Computed values

According to r²SCAN+rVV10, the reaction N-H* + SiH3(NiPr2) → N-SiH3* + HNiPr2 (first ligand exchange) on dimerized silicon (100)-(2×1) whose dimers each carry one hydrogen atom and one NH₂ group, the latter always on the same side of the row (1.18 nm² cell) (remark: its k-points omit Γ, so the gap may be too wide) has a computed gap between the highest occupied and lowest unoccupied levels of the unreacted thin slab (surface states included) of 1.52 eV and a computed E_LUMO − E_HOMO of the thin slab after the step (surface states counted, any volatile product removed) of 1.53 eV.
At the ωB97M-V/SMD//B3LYP-D4 level, the wet chemical oxidation of the Zn-Te bond in ZnTe (cluster model Zn(OH)(H₂O)₂-TeH) by aqueous Br₂ (3 further explicit waters, etchant at 1 mol/L, multistep oxidation) (remark: this method missed its lab check; includes the metal's uptake of water; the metal may hold too few waters) shows a relative electronic energy of the pre-reactive complex (separated reactants set to zero) of -68.0 kJ/mol, a ΔE_elec of TS1 (Te-Br formation) vs. separated reactants of -63.3 kJ/mol, an electronic energy of the first intermediate relative to the separated reactants (with the bond whole and no new group other than water on the metal) of -160.8 kJ/mol, an electronic energy of the second intermediate relative to the separated reactants (with the bond whole and no new group other than water on the metal after the oxidant has split) of -194.3 kJ/mol and an electronic energy of the third intermediate relative to the separated reactants (with the bond whole and no new group other than water on the metal after the oxidant has split) of -244.3 kJ/mol.
At the RPBE + transition-state theory with a kT/h prefactor level, the •Ge≡Ge3 defect near the HfO₂/Ge(001) interface (0.6 Å into the Ge from interface 1, the upper (001) face of Ge against HfO2, total charge 0, reaction: Ge-H → bare Ge + H in a nearby bond) (remark: one path at one site in one model; a route with other bond changes is lower; not checked against measurements) shows a common logarithm of the forward rate coefficient in s⁻¹, with zero-point correction, at 125 °C of -5.0, a common logarithm of the forward rate coefficient in s⁻¹, with zero-point correction, at 400 °C of 2.6, a log10 of the backward rate constant in s⁻¹, including ZPE correction, at 125 °C of 6.4 and a log10 of the backward rate constant in s⁻¹, including ZPE correction, at 400 °C of 9.3.
According to HISS, N incorporated on the O sublattice (N(O)) in tetragonal ZrSiO₄ [I4₁/amd] (net spin 1 μB at charge +2 and 0 μB at charge +1, in a metastable form at charge +2) (remark: one charge is never the lowest (negative U); the same atoms are lower as another defect; such values missed their lab check) has a reorganisation energy λ for q = +2, starting at the q = +1 equilibrium geometry of 1.51 eV, a Huang–Rhys factor in charge state +2, starting from the geometry of charge state +1 of 29, an accepting-mode phonon energy ħΩ for charge state +2, along the +2/+1 configuration coordinate of 47 meV, a reorganisation energy λ for q = +1, starting at the q = +2 equilibrium geometry of 1.57 eV, a Huang–Rhys factor in charge state +1, starting from the geometry of charge state +2 of 28 and an accepting-mode phonon energy ħΩ for charge state +1, along the +2/+1 configuration coordinate of 51 meV.
At the TASK level, Zn interstitial near the interface of noncrystalline SiO₂ on noncrystalline InGaZnO₄ (model 2) (0.7 Å into the amorphous SiO2 from interface 1, bonded to 4 O at charge +2, bonded to 4 O at charge 0) (remark: one site in one model; includes a wider rearrangement of the stack; not converged with the cell's size; the same calculation in HSE06 missed its lab check) shows a Fermi level above the amorphous InGaZnO₄ VBM at which charge states +2 and 0 have equal formation energy of 1.41 eV.
According to PBE0-D3(BJ)//ωB97X-D3(BJ), the GaH₃···BH₂CH₂CH₃ product complex formed by gas-phase ligand exchange between GaH₂(C₂H₅) and BH₃ (singlet) (remark: not checked against measurements) has an enthalpy relative to the separated reactants at 298 K of -161.5 kJ/mol.
At the rev-vdW-DF2 level, atomic Si adsorbed on Si-terminated C54-TiSi2(111) precovered with 8.8 Si per nm² (1.82 nm² cell) (remark: this method missed its lab check on clean surfaces; the surface itself rearranges; the search may have missed a lower arrangement of the layer; the clean surface's cell may differ in width) shows a coverage-induced change in adsorption energy from the clean surface (positive if weaker) of -0.19 eV.
According to r2SCAN, an In atom (bonded to 5 O; to 6 O without the defect; 3.95 Å from the defect) at an O vacancy holding one H (charge +1; as H on metal; the missing O was bonded to 2 Ga and 1 Zn; nearest metals Ga at 1.7 Å, Zn at 2.1 Å, Ga at 2.8 Å, Zn at 2.9 Å and In at 3.4 Å) in amorphous In-Ga-Zn oxide (In:Ga:Zn = 2:1:2) (remark: such values missed their lab check, which had only other elements; a learned potential made the glass; includes a lasting rearrangement of the glass) has a nuclear quadrupole interaction constant C_Q(¹¹⁵In) of 162 MHz and an asymmetry parameter η of the electric field gradient tensor of 0.58.